Calculated properties

## reduced-density amorphous InGaZnO4 (ρ = 4.75 g cm⁻³), O atom (bonded to 1 In and 2 Zn at 1.92 to 2.12 Å), no defects, quench #6
r2SCAN with semicore states results
remark: such values missed their lab check; a learned potential made the glass
¹⁷O QCC (C_Q): 4.42 MHz